DFT results

| Compound | Space group | Theory | Result |
|---|---|---|---|
| Ni2Rh6Pd | C2/m | DFT-r2SCAN | net spin moment 0.57 μB/atom |
| MgAlB4 | P6/mmm | DFT-r2SCAN | V/N 8.9 Å³ per atom |
| CuAu<sub>3</sub>ZnGa | P2<sub>1</sub>/m, No. 11 | DFT-r2SCAN | density of states at the Fermi level with spin-orbit coupling 0.25 per eV per atom |
| TiNb<sub>2</sub>Bi | Cmcm, No. 63 | DFT-r2SCAN | V/N 20.1 Å³ per atom |
| NbCrCo | Amm2 | DFT-r2SCAN | d(log moment)/d(log volume) 3.36; bulk modulus 200 GPa |
| C10H11CoNO8 | P21 | r²SCAN+rVV10 | hole DOS effective mass 10 m_0; effective density of states at the valence band edge at 300 K 8.4e+20 cm⁻³; VB1–VB2 splitting in the spin channel of the VBM 0.18 eV |
| Cs<sub>2</sub>BaHgBr<sub>6</sub> | P2<sub>1</sub>/c, No. 14 | r²SCAN+rVV10 | formation energy relative to the convex hull 61 meV per atom; cohesive energy 3.06 eV/atom; crystal density 4.62 g/cm³; formation energy with SOC -1.709 eV/atom |
| Cs<sub>2</sub>MnVS<sub>4</sub> | Fddd, No. 70 | r²SCAN+rVV10 | effective hole mass parallel to a 1.3 m_0; hole eff. mass (b direction) 44 m_0 |
| LiBiNiF<sub>6</sub> | P4<sub>2</sub>nm, No. 102 | r²SCAN+U | average QTAIM charge of Li 0.93 e; average QTAIM charge of Bi 2.26 e; average QTAIM charge of Ni 1.50 e; average QTAIM charge of F -0.78 e |
| SbSiSe<sub>3</sub> | R-3, No. 148 | r²SCAN+rVV10 | CBM effective mass 0.20 m_0 |
| Fr<sub>3</sub>La(PO<sub>4</sub>)<sub>2</sub> | P-3m1, No. 164 | DFT-HSE06 | calculated electronic band gap 5.86 eV |
| SrSc2F8 | C2/m | DFT-r2SCAN | magnitude of the Sc quadrupole coupling constant 9.17 MHz; highest NQR transition frequency for Sc 1.96 MHz |
| Cu<sub>5</sub>Ag<sub>3</sub> | P4/mmm, No. 123 | DFT-r2SCAN | unscreened free-carrier plasma energy ħω_p 8.68 eV; minimum Drude plasma frequency over polarization directions 8.30 eV; −ε′/ε″ (633 nm) 2.2; total solar absorptance of an opaque surface 17 %; daylight transmittance of a 10 nm film 43 %; energy width ΔE of the hyperbolic window 0.00 eV |
| Gd<sub>3</sub>BiO<sub>4</sub>I<sub>4</sub> | Amm2, No. 38 | r²SCAN+rVV10 | mean Gd Bader volume 15.9 Å^3; mean Bi Bader volume 19.4 Å^3; mean O Bader volume 12.6 Å^3; mean I Bader volume 43.1 Å^3 |
| K<sub>3</sub>TlTh<sub>2</sub>Se<sub>6</sub> | C2/m, No. 12 | r²SCAN+rVV10 | formation energy relative to the convex hull 36 meV per atom; cohesive energy 4.50 eV/atom; crystal density 5.46 g/cm³; formation energy with SOC -1.657 eV/atom |
| Ti<sub>4</sub>Mo<sub>3</sub>Pt | Pmmm, No. 47 | DFT-r2SCAN | volume-normalized absorption cross section of a small nanosphere in water (400–700 nm) 13 μm²/μm³; volume-normalized absorption cross section of a small nanosphere in water (700–1350 nm) 4.3 μm²/μm³ |